Crystal, Symmetry, Functional, Bulk elastic modulus [GPa]
Mo₆W, R3̄, SevenNet-0 (machine-learned potential), 262
ordered In₀.₅Ga₀.₅Sb, P3m1, GGA-PBE, 40